Calculations on Fe₃B (space group Pnma, orthorhombic) (+2% (010) biaxial strain) with PET-OMat-S (machine-learned potential) yield a volume of 10.0 Å³ per atom.